[r2SCAN+rVV10 with HSE06 band edges] YNi2(100) [Fd-3m] on top of CaZnF4(001) [I4_1/a] (remark: this method failed a lab check: a barrier's change between two metals on one substrate): electron Schottky barrier = 0.877 eV, hole Schottky barrier = 6.95 eV
[r2SCAN+rVV10 with HSE06 band edges] ZrB12(100) [Fm-3m] on top of NdRhO3(100) [Pnma] (remark: this method failed a lab check: a barrier's change between two metals on one substrate; 4f levels left out): electron Schottky barrier = 0.903 eV, hole Schottky barrier = 1.36 eV
[r2SCAN with HSE06 band edges] Tm/InGaP2(110) interface (remark: this method failed a lab check: a barrier's change between two contacts on one III–V crystal; this method failed a lab check: a barrier's change between two nitrides or other such compounds on Si or Ge; 4f levels left out): electron Schottky barrier = 0.697 eV, hole Schottky barrier = 1.04 eV
[r2SCAN+rVV10 with HSE06 band edges] 1L PdSe2 supported on MoSi2(110) (remark: the sheet didn't stay whole; this method failed a lab check: a barrier's change between two contacts, against spectra): electron Schottky barrier = 0.784 eV, hole Schottky barrier = 1.46 eV